First-principles data

When a parallel bilayer of WS2 midway between AbA BcB and AbA CaC stacking (at -4% biaxial strain, sites lettered from the bottom, anions in capitals) is calculated with r2SCAN+rVV10 (remark: not checked against measurements), the energy relative to AbA BcB stacking is 11.64 meV per unit cell and the interlayer spacing between the facing atomic planes is 3.282 Å.

When 1L-MoSSe on 1L-WSe<sub>2</sub> (AbA/CaC, S-Mo-Se bottom to top) (stacking sequence read from the bottom up, capital letters denote anions, lattice-matched by strain) is calculated with r2SCAN+rVV10 (remark: not checked against measurements), the energy relative to AbA BcB stacking is 6.70 meV per unit cell, the interlayer spacing between the facing atomic planes is 3.190 Å, the electrostatic potential step (vacuum above minus below) is 670.0 mV, the interlayer shear mode of rigid layers is 15.6 cm-1, the interlayer breathing mode of rigid layers is 28.7 cm-1 and the electron transfer from the lower layer to the upper is 1.94 ×10¹² cm⁻².

We ran r2SCAN+rVV10 on a parallel bilayer of MoSe2 with its upper layer shifted 5/12 of the cell's long diagonal from AbA AbA stacking (at -2% biaxial strain, sites lettered from the bottom, anions in capitals, AbA BcB is at 1/3) (remark: not checked against measurements) and found that its energy relative to AbA BcB stacking is 7.70 meV per unit cell, its interlayer spacing between the facing atomic planes is 3.348 Å and its electrostatic potential step (vacuum above minus below) is -27.1 mV.

When a bilayer of H-MoSTe (S-Mo-Te from the bottom) on WSe2 in AbA AbA stacking (stacking sequence read from the bottom up, capital letters denote anions, lattice-matched by strain) is calculated with HSE06-D3(BJ) on r2SCAN+rVV10 geometries (remark: not checked against measurements; sensitive to the layer spacing, which this method didn't relax), the energy relative to AbA BcB stacking is 151.28 meV per unit cell.